Compound, System, Theory, Remark, Result
amorphous HfO2 between TiN(001) electrodes, Ti atom (bonded to 4 N at 2.00 to 2.12 Å and 1 O at 2.17 Å; 2.3 Å from the defect's centre; in the electrode's outer plane) at an N vacancy (in the electrode's outer plane) in a stack, LAK ΔSCF on r2SCAN geometries, "atoms' shifts narrowly missed their lab check; one small model of the interface; the stack has a lower, rebuilt form", "binding energy of the titanium 2p3/2 core level from the Fermi energy, calibrated using one experimental line 454.84 eV; Ti 2p CLS vs. the average BE in the defect-free electrode interior -0.22 eV"
TiN(001)/m-ZrO2(010)/TiN(001) stack with 5.5 extra O atoms per nm², Ti atom (bonded to 2 O at 1.95 to 2.23 Å and 4 N at 1.97 to 2.19 Å; 3.1 Å from the defect's centre; in the electrode's outer plane) at Al on N's site (2.0 Å into the monoclinic ZrO2(010) from the electrode's outer plane) in a stack, PBEsol ΔSCF on r2SCAN geometries, atoms' shifts narrowly missed their lab check; one small model of the interface; includes a wider rearrangement of the stack; atoms move off their sites, "binding energy of the titanium 2p3/2 core level from the Fermi energy, calibrated using one experimental line 455.80 eV; Ti 2p CLS vs. the average BE in the defect-free electrode interior 0.31 eV; initial-state component of the Ti 2p binding-energy shift, referenced to the average peak position inside the electrode in the defect-free structure 0.30 eV; screening contribution to the Ti 2p binding-energy shift, referenced to the average inside the electrode of the defect-free stack 0.01 eV"
bare (100) face of TiN, "surface Ti atom (bonded to 5 N, and to O of the adsorbate; 0.1 Å below the adsorbate-free surface's top heavy atom) beside intact adsorbed iPrOH, coverage = 0.86/nm2", RPBE ΔSCF on r2SCAN+rVV10 geometries, "its lab check passed, but had no case like this; its calibration, in a metal, may not carry over", binding energy Eb of the titanium 2p3/2 level with respect to the Fermi energy after calibration to one experimental line 454.89 eV
"orthorhombic Hf0.5Zr0.5O2 thin film between (111)-oriented TiN electrodes, with 5.6 additional oxygen atoms per square nanometer", "Ti atom (bonded to 3 N at 1.98 to 2.09 Å, 2 O at 2.17 to 2.18 Å and 1 Cl at 2.43 Å; bonded to the added Cl; in the electrode's outer plane that the polarization points away from) at Cl on O's site (1.6 Å into the orthorhombic Hf0.5Zr0.5O2 from the electrode's outer plane that the polarization points away from) in a stack", r2SCAN ΔSCF, atoms' shifts narrowly missed their lab check; one small model of the interface; the oxide has a head-to-head domain wall, "binding energy of the titanium 2p3/2 core level from the Fermi energy, calibrated using one experimental line 454.66 eV; Ti 2p CLS vs. the average BE in the defect-free electrode interior -0.49 eV"
"TiO2(101) (anatase, clean surface)", "surface Ti atom (bonded to 5 O, and to Cl of the adsorbate; 0.6 Å below the adsorbate-free surface's top heavy atom) beside the adsorbed product of the step MoO2Cl2 → MoO2Cl* + Cl*, coverage = 0.86/nm2", r2SCAN ΔSCF on r2SCAN+rVV10 geometries, "its lab check passed, but had no case like this; its calibration, in a metal, may not carry over; the product may have lower forms; less sure for a transition metal in a compound", "Ti 2p3/2 core-level binding energy (CLBE, from the surface's pre-adsorption vacuum level, aligned to one measured peak) 463.50 eV"
"bare, unpassivated (001) surface of the C54 polymorph of TiSi2", "surface Ti atom (bonded to H and 8 Si; level with the adsorbate-free surface's top heavy atom) beside reacted Ta(NtBu)(NEt2)3 (split into C12H29N3Ta (on Si and Ti) and C4H10N (on Si and Ti)), coverage = 0.64/nm2", r2SCAN ΔSCF on r2SCAN+rVV10 geometries, "its lab check passed, but had no case like this; the thin slab distorts; the surface is metastable, as it has a lower form; its calibration, in a metal, may not carry over; other products may be lower", binding energy Eb of the titanium 2p3/2 level with respect to the Fermi energy after calibration to one experimental line 453.80 eV
amorphous Al2O3 layer between (001)-oriented TiN electrodes with an additional 5.2 oxygen atoms per square nanometre, Ti atom (bonded to 4 N at 2.02 to 2.15 Å and 2 O at 2.03 to 2.22 Å; 2.2 Å from the defect's centre; in the electrode's outer plane) at an N vacancy (in the electrode's outer plane) in a stack, PBEsol ΔSCF on r2SCAN geometries, "atoms' shifts narrowly missed their lab check; one small model of the interface; the stack has a lower, rebuilt form; includes a wider rearrangement of the stack; atoms move off their sites", "binding energy of the titanium 2p3/2 core level from the Fermi energy, calibrated using one experimental line 456.16 eV; Ti 2p CLS vs. the average BE in the defect-free electrode interior 0.68 eV; initial-state component of the Ti 2p binding-energy shift, referenced to the average peak position inside the electrode in the defect-free structure 0.76 eV; screening contribution to the Ti 2p binding-energy shift, referenced to the average inside the electrode of the defect-free stack -0.08 eV"
gaseous (cyclopentadienyl)trimethoxotitanium (TiCp(OMe)3), "Ti atom (bonded to 3 O and 5 C), isolated-molecule calculation", HSE06 ΔSCF on r2SCAN+rVV10 geometries, "its calibration, in a metal, may not carry over; less sure for a transition metal in a compound", titanium 2p3/2 ionisation energy referred to the vacuum level and calibrated against one measured line 462.17 eV
amorphous SiO2 with 4.1 OH per nm², "Ti atom (bonded to 4 I, and to 2 O of the surface) of intact adsorbed TiI4, coverage 0.69 per nm²", HSE06 ΔSCF on r2SCAN+rVV10 geometries, "its lab check passed, but had no case like this; one small patch, and a learned potential made the glass; the surface is metastable, as it has a lower form; its calibration, in a metal, may not carry over; less sure for a transition metal in a compound", "Ti 2p3/2 core-level binding energy (CLBE, from the surface's pre-adsorption vacuum level, aligned to one measured peak) 462.47 eV"
amorphous Si3N4 surface with 4.3 NH2 and 4.3 NH groups per nm², "Ti atom (bonded to 4 N, and to N of the surface) of intact adsorbed Ti(NMe2)4, coverage = 0.86/nm2", r2SCAN ΔSCF on r2SCAN+rVV10 geometries, "its lab check passed, but had no case like this; one small patch, and a learned potential made the glass; the surface is metastable, as it has a lower form; partly dissociated, with a bond stretched by over 18%; its calibration, in a metal, may not carry over; a bond of the surface opens; less sure, as electrons probably drifted into a level that the hole pulls down; less sure for a transition metal in a compound", "Ti 2p3/2 core-level binding energy (CLBE, from the surface's pre-adsorption vacuum level, aligned to one measured peak) 460.36 eV"
gaseous titanium tetraiodide (TiI4), "Ti atom (bonded to 4 I), isolated-molecule calculation", r2SCAN ΔSCF on r2SCAN+rVV10 geometries, "its calibration, in a metal, may not carry over; less sure for a transition metal in a compound", titanium 2p3/2 ionisation energy referred to the vacuum level and calibrated against one measured line 463.14 eV
hydroxyl-covered (0001) face of alpha-Al2O3 bearing 15.3 bridged OH groups per square nanometre, "Ti atom (in Cl2Ti; bonded to 2 Cl, and to 3 O of the surface) of the adsorbed product of the step O-H* + O-TiCl3* → (O)2TiCl2* + HCl (earlier: TiCl4 binds at O-H and loses Cl as HCl), coverage = 0.73/nm2", PBEsol ΔSCF on r2SCAN+rVV10 geometries, "its lab check passed, but had no case like this; its calibration, in a metal, may not carry over; the product may have lower forms; less sure, as electrons probably drifted into a level that the hole pulls down; less sure for a transition metal in a compound", "Ti 2p3/2 core-level binding energy (CLBE, from the surface's pre-adsorption vacuum level, aligned to one measured peak) 461.12 eV"
amorphous SiO2 layer between (001)-oriented TiN electrodes with an additional 1.7 oxygen atoms per square nanometre, Ti atom (bonded to 5 N at 2.02 to 2.15 Å and 1 O at 2.49 Å; in the electrode's outer plane) in a stack, LAK ΔSCF on r2SCAN geometries, atoms' shifts narrowly missed their lab check; one small model of the interface, "binding energy of the titanium 2p3/2 core level from the Fermi energy, calibrated using one experimental line 455.31 eV; Ti 2p core-level shift (CLS) with respect to the mean line inside the electrode 0.34 eV"
bare Si(100) in the p(2×2) buckled-dimer reconstruction, "Ti atom (in I3Ti; bonded to 3 I, and to 3 Si of the surface) of reacted TiI4 (split into I3Ti (on Si) and I (on Si)), coverage = 0.85/nm2", HSE06 ΔSCF on r2SCAN+rVV10 geometries, "its lab check passed, but had no case like this; its calibration, in a metal, may not carry over; other products may be lower; less sure, as electrons probably drifted into a level that the hole pulls down; less sure for a transition metal in a compound", "Ti 2p3/2 core-level binding energy (CLBE, from the surface's pre-adsorption vacuum level, aligned to one measured peak) 459.88 eV"